Computed values

ring-opening reaction of cyclo[CCHCH(O)CHCHCH]* to adsorbed CHCCHCHCHCHO over Ru(0001) | optB88-vdW//rev-vdW-DF2 (remark: not checked against measurements) | reaction energy at infinite separation of the adsorbed species -0.52 eV